Computed values

We ran LAK on r2SCAN geometries on an O atom (bonded to 1 In and 2 Ga; 3.18 Å from the defect) at an O vacancy (charge +2; the missing O was bonded to 1 In, 1 Ga and 1 Zn; nearest metals Zn at 2.2 Å, In at 2.4 Å, Ga at 2.7 Å, Ga at 3.2 Å and Ga at 3.8 Å) in amorphous InGaZnO_x (In/Ga/Zn molar ratio 1/4/1) (remark: such values missed their lab check; a learned potential made the glass) and found that its oxygen-17 quadrupolar coupling C_Q is 4.30 MHz.
We ran HSE06 on r2SCAN geometries on an O atom (bonded to 1 Ga and 2 Zn; 3.12 Å from the defect) at an O vacancy (charge 0; the missing O was bonded to 2 In and 2 Zn; nearest metals Zn at 1.6 Å, Zn at 1.8 Å, In at 1.8 Å, In at 2.5 Å and Zn at 3.7 Å) in amorphous In-Ga-Zn oxide (In:Ga:Zn = 3:1:1) (remark: such values missed their lab check; a learned potential made the glass) and found that its oxygen-17 quadrupolar coupling C_Q is 5.34 MHz.
We ran LAK on r2SCAN geometries on an O atom (bonded to 2 In and 2 Zn at 1.90 to 2.21 Å) in amorphous InGaZnO_x (In/Ga/Zn molar ratio 2/1/3) (defect-free, quenched sample 6) (remark: such values missed their lab check; a learned potential made the glass) and found that its oxygen-17 quadrupolar coupling C_Q is 3.07 MHz.
We ran LAK on r2SCAN geometries on an O atom (bonded to 3 Ga at 1.84 to 1.93 Å) in a-GaZnO (Ga:Zn = 5:1) (defect-free, quenched sample 8) (remark: such values missed their lab check; a learned potential made the glass) and found that its oxygen-17 quadrupolar coupling C_Q is 4.42 MHz.
When an O atom (bonded to 1 In, 1 Ga and 1 Zn; 3.38 Å from the defect) at interstitial H (charge -1; as a hydroxyl; nearest metals Ga at 2.4 Å, Ga at 2.6 Å, Ga at 2.6 Å, Zn at 2.7 Å and Zn at 2.8 Å) in amorphous InGaZnO_x (In/Ga/Zn molar ratio 1/1/4) is calculated with LAK on r2SCAN geometries (remark: such values missed their lab check; a learned potential made the glass; it may ionize in a larger cell; metals trap two of the electrons, and in HSE06 such forms are almost never as stable as charge +1; includes a lasting rearrangement of the glass), the oxygen-17 quadrupolar coupling C_Q is 4.93 MHz.
When an O atom (bonded to 3 Zn at 1.84 to 1.93 Å) in amorphous InGaZnO_x (In/Ga/Zn molar ratio 1/3/6) (defect-free, quenched sample 8) is calculated with LAK on r2SCAN geometries (remark: such values missed their lab check; a learned potential made the glass), the oxygen-17 quadrupolar coupling C_Q is 3.17 MHz.
When an O atom (bonded to 4 Zn; 3.46 Å from the defect) at an O vacancy with one H 2.4 Å away (charge -1; as H on metal; the missing O was bonded to 2 In and 2 Zn; the metals nearest to the vacant site are In at 1.8 Å, Zn at 2.2 Å, In at 2.4 Å, Zn at 2.4 Å and Zn at 3.5 Å) in a-InZnO (In:Zn = 1:2) is calculated with r2SCAN (remark: such values missed their lab check; a learned potential made the glass; it may ionize in a larger cell; metals trap two of the electrons, and in HSE06 such forms are almost never as stable as charge +1), the oxygen-17 quadrupolar coupling C_Q is 1.97 MHz and the EFG asymmetry parameter η is 0.23.
When an O atom (bonded to 3 Ga; to 1 In and 3 Ga without the defect; 3.64 Å from the defect) at an O vacancy (charge 0; the missing O was bonded to 1 In and 2 Ga; nearest metals In at 1.4 Å, Ga at 1.5 Å, Ga at 2.5 Å, In at 3.4 Å and Ga at 3.6 Å) in a-InGaO (In:Ga = 1:5) is calculated with r2SCAN (remark: such values missed their lab check; a learned potential made the glass), the oxygen-17 quadrupolar coupling C_Q is 5.54 MHz and the EFG asymmetry parameter η is 0.24.
We ran LAK on r2SCAN geometries on an O atom (bonded to 4 In; 3.39 Å from the defect) at an O vacancy with one H 4.0 Å away (charge -1; as H on metal; the missing O was bonded to 4 In; the metals nearest to the vacant site are In at 1.7 Å, In at 1.9 Å, In at 2.0 Å, Zn at 3.7 Å and Ga at 3.8 Å) in amorphous InGaZnO_x (In/Ga/Zn molar ratio 4/1/1) (remark: such values missed their lab check; a learned potential made the glass; metals trap two of the electrons, and in HSE06 such forms are almost never as stable as charge +1) and found that its oxygen-17 quadrupolar coupling C_Q is -2.44 MHz.
We ran LAK on r2SCAN geometries on an O atom (bonded to 3 In and 1 Zn; 3.41 Å from the defect) at an O vacancy holding two H (charge 0; as two H on metals; the missing O was bonded to 1 In and 2 Zn; nearest metals Zn at 2.0 Å, In at 2.1 Å, Zn at 2.3 Å, In at 3.4 Å and In at 3.4 Å) in a-InZnO (In:Zn = 2:1) (remark: such values missed their lab check; a learned potential made the glass) and found that its oxygen-17 quadrupolar coupling C_Q is 2.97 MHz.
When an O atom (bonded to 2 Ga and 1 Zn at 1.81 to 2.00 Å) in a-GaZnO (Ga:Zn = 2:1) (defect-free, quenched sample 7) is calculated with LAK on r2SCAN geometries (remark: such values missed their lab check; a learned potential made the glass), the oxygen-17 quadrupolar coupling C_Q is 5.28 MHz.
When an O atom (bonded to 3 Ga; 2.31 Å from the defect) at an O vacancy holding two H (charge 0; as two H on metals; the missing O was bonded to 2 Ga; nearest metals Ga at 1.7 Å, Ga at 1.9 Å, Ga at 2.6 Å, In at 3.4 Å and In at 3.5 Å) in amorphous In-Ga oxide (In:Ga = 1:2) is calculated with r2SCAN (remark: such values missed their lab check; a learned potential made the glass; includes a lasting rearrangement of the glass), the oxygen-17 quadrupolar coupling C_Q is 4.67 MHz and the EFG asymmetry parameter η is 0.42.
We ran LAK on r2SCAN geometries on an O atom (bonded to 3 In and 1 Ga at 1.92 to 2.37 Å) in amorphous InGaZnO_x (In/Ga/Zn molar ratio 3/2/1) (defect-free, quenched sample 3) (remark: such values missed their lab check; a learned potential made the glass; the sign means little, as η is near 1) and found that its oxygen-17 quadrupolar coupling C_Q is -1.85 MHz.
We ran LAK on r2SCAN geometries on an O atom (bonded to 1 Ga and 3 Zn; 3.36 Å from the defect) (the lower in coupling of 2 such) at an O vacancy (charge +2; the missing O was bonded to 2 Ga and 1 Zn; nearest metals Ga at 1.9 Å, Zn at 2.2 Å, Zn at 3.3 Å, Zn at 3.5 Å and Zn at 3.5 Å) in a-GaZnO (Ga:Zn = 1:5) (remark: such values missed their lab check; a learned potential made the glass; includes a lasting rearrangement of the glass) and found that its oxygen-17 quadrupolar coupling C_Q is -3.43 MHz.
We ran r2SCAN on an O atom (bonded to 3 In; 2.97 Å from the defect) at two interstitial H from a split H2 (charge 0; as one H on metal and a hydroxyl; the metals nearest to either H are In at 1.9 Å, In at 2.0 Å, In at 2.5 Å, In at 2.6 Å and In at 2.7 Å) in amorphous InGaZnO_x (In/Ga/Zn molar ratio 10/1/1) (remark: such values missed their lab check; a learned potential made the glass) and found that its oxygen-17 quadrupolar coupling C_Q is 5.60 MHz and its EFG asymmetry parameter η is 0.14.
When an O atom (bonded to 1 In and 3 Zn at 1.97 to 2.27 Å) in amorphous In-Ga-Zn oxide (In:Ga:Zn = 5:1:3) (defect-free, quenched sample 5) is calculated with LAK on r2SCAN geometries (remark: such values missed their lab check; a learned potential made the glass), the oxygen-17 quadrupolar coupling C_Q is -1.39 MHz.